OsHg3 [Pm-3m, #221]; r²SCAN; net magnetic moment μ: 0.00 Bohr magnetons per atom
WPt2 [Immm]; GGA-PBEsol; net magnetic moment μ: 0.00 Bohr magnetons per atom
elpasolite Cs2KAlF6; r²SCAN; net magnetic moment μ: 0.00 Bohr magnetons per atom
cinnabar-type HgSe [P3221, #154]; optB86b-vdW; net magnetic moment μ: 0.00 Bohr magnetons per atom
NaI3Br3 [P1, #1]; r2SCAN+rVV10; net magnetic moment μ: 0.00 Bohr magnetons per atom
Cu3TaPdTe4 [P-43m, #215]; r²SCAN; net magnetic moment μ: 0.00 Bohr magnetons per atom
K2O [P-62m]; r2SCAN+rVV10; net magnetic moment μ: 0.00 Bohr magnetons per atom
BaSrCu2Si2 [P-3m1]; r²SCAN; net magnetic moment μ: 0.00 Bohr magnetons per atom
WO2F [P4/mmm, #123]; r2SCAN+rVV10; net magnetic moment μ: 0.00 Bohr magnetons per atom
Hg2As3I [C2/c, #15]; r2SCAN+rVV10; net magnetic moment μ: 0.00 Bohr magnetons per atom
Rb2Hg3Sn2F12 [C2/m, #12]; r2SCAN+rVV10; net magnetic moment μ: 0.00 Bohr magnetons per atom
Li6HgBi [R-3m]; GGA-PBEsol; net magnetic moment μ: 0.00 Bohr magnetons per atom
Rb2Nb3Sn5I [P-6m2, #187]; r²SCAN; net magnetic moment μ: 0.06 Bohr magnetons per atom
NaZnZr2F11 [C2/m, #12]; r²SCAN; net magnetic moment μ: 0.00 Bohr magnetons per atom
Sc4Zr4Pt7Cu [P-43m, #215]; GGA-PBEsol; net magnetic moment μ: 0.00 Bohr magnetons per atom
Li2Se2 [P63/mmc, #194]; r²SCAN; net magnetic moment μ: 0.00 Bohr magnetons per atom
C40 TaGe2; r2SCAN+rVV10; net magnetic moment μ: 0.00 Bohr magnetons per atom
InNbO3 [R3m, #160]; r²SCAN; net magnetic moment μ: 0.00 Bohr magnetons per atom
TiOBr2 [Imm2, #44]; r2SCAN+D4; net magnetic moment μ: 0.00 Bohr magnetons per atom
RhBe4Ge [F-43m, #216]; GGA-PBE; net magnetic moment μ: 0.00 Bohr magnetons per atom
Li5CuIn3 [P3m1]; r²SCAN; net magnetic moment μ: 0.00 Bohr magnetons per atom
MgSnGeO5 [C2/c, #15]; r²SCAN; net magnetic moment μ: 0.00 Bohr magnetons per atom
Ba2PbO3 [Cm]; r²SCAN; net magnetic moment μ: 0.00 Bohr magnetons per atom
Lu2Ir2Al [Immm, #71]; r2SCAN+rVV10; net magnetic moment μ: 0.00 Bohr magnetons per atom
K2GeO3 [Cmc21, #36]; r²SCAN; net magnetic moment μ: 0.00 Bohr magnetons per atom
Ga7As5Se2Br2 [Imm2]; r2SCAN+rVV10; net magnetic moment μ: 0.00 Bohr magnetons per atom
PbPtI6 [C2/c, #15]; r2SCAN+rVV10; net magnetic moment μ: 0.00 Bohr magnetons per atom
W4Os [I4/m, #87]; r²SCAN; net magnetic moment μ: 0.00 Bohr magnetons per atom
LiCaLaCl6 [P3, #143]; r2SCAN+rVV10; net magnetic moment μ: 0.00 Bohr magnetons per atom
Cu3SeS2 [Cmcm, #63]; r2SCAN+rVV10; net magnetic moment μ: 0.00 Bohr magnetons per atom
Pb5Ti6O15(SeO3)2 [R-3m, #166]; r²SCAN; net magnetic moment μ: 0.00 Bohr magnetons per atom
YPtSi3 [I4mm, #107]; GGA-PBEsol; net magnetic moment μ: 0.00 Bohr magnetons per atom